formula & symmetry & system & method & remark & result \\
\hline
(10-10)-oriented NbTiSi surface & P-62m & film thickness 17.6 Å & r2SCAN+D3(BJ) & - & calculated band gap 0.0 eV \\
(100)-oriented ordered In2S1.5Se1.5 surface & C2 & film thickness 9.8 Å & DFT-HSE06 & - & calculated band gap 1.6 eV \\
SnZrBa2O6 & Fm-3m & neutral Li interstitial, 40-site supercell, all Δμ = 0 relative to the elemental phases & N12 & - & formation energy 2.9 eV \\
α-MoNiO4 & - & Si on the Ni site (site 2 of 2), substituted fraction x = 1/4 & DFT-r2SCAN & doubtful & lattice constant a 9.310 Å; lattice constant b 8.660 Å; lattice constant c 7.680 Å; mean distance from the doped site to its 6 nearest neighbours 1.829 Å; change in volume per atom -3.491 % \\